Computed values

Formula	Symmetry	Method	RPA-calculated energy of formation per atom of oxygen [eV]
HfCeSrBaO$_6$	P$\bar{1}$	derived from the RPA on formation and cohesion (on r²SCAN's orbitals)	-5.84
Ca2ScTaO6	P2_1/c, #14	derived from the RPA on formation and cohesion (on r²SCAN's orbitals)	-5.81